compound  space group  theory  θD^el [K]
monoclinic Ta5W3N8 (tantalum tungsten nitride)  C2/m  MACE-MPA-0 (machine-learned potential)  503.1
SnPAsO6  P312  DFT-PBEsol  517.7
orthorhombic intermetallic Ta3Nb3Ir2  Pmm2  DFT-PBEsol  368.3
trigonal Pb2CdSe3 (lead cadmium selenide)  P-3m1  DFT-PBEsol  193.2
trigonal Be2SrAs2 (beryllium strontium arsenide)  P-3m1  DFT-PBEsol  376.7
tetragonal Mg2SiGeAs4  I-4  SG4  288.0
orthorhombic HfYB4 (hafnium yttrium boride)  Pmmm  DFT-PBEsol  747.5
V10AgAu  C2/m  DFT-PBEsol  394.4